We ran LDA on Ag5Sn in Cmmm, No. 65 (remark: doubtful: it includes the strain energy of another functional's geometry) and found that its E_f is 0.02 eV per atom.
We ran MACE-MPA-0 (machine-learned potential) on Hg3STe2 in C2, No. 5 and found that its E_f is -0.12 eV per atom.
We ran SevenNet-0 (machine-learned potential) on Cs2BrClF12 in R-3, No. 148 and found that its E_f is -1.38 eV per atom.
We ran r²SCAN+SOC on Y2PdGe2 in P4/mbm, No. 127 and found that its E_f is -0.97 eV per atom.
When Cs2KI3 in P-3m1, No. 164 is calculated with HSE06, the E_f is -1.73 eV per atom.
When NbWV2S5Te3 in Pm, No. 6 is calculated with SCAN+rVV10, the E_f is -0.76 eV per atom.
We ran SevenNet-0 (machine-learned potential) on LaY2IrO7 in Cmcm and found that its E_f is -2.71 eV per atom.
We ran r²SCAN+rVV10 on LaPSe in Pnma, No. 62 and found that its E_f is -1.73 eV per atom.
We ran r2SCAN on RbSc5Se8 in C2/m, No. 12 and found that its E_f is -1.97 eV per atom.
When Sr3TiAl2O9 in P-3m1, No. 164 is calculated with WC (remark: doubtful: it includes the strain energy of another functional's geometry), the E_f is -3.02 eV per atom.
When Zr3ZnO in Cmcm, No. 63 is calculated with SevenNet-0 (machine-learned potential), the E_f is -1.07 eV per atom.
We ran vdW-DF-C09 on Sb3Te2 in R-3m, No. 166 (remark: doubtful: it includes the strain energy of another functional's geometry) and found that its E_f is -0.04 eV per atom.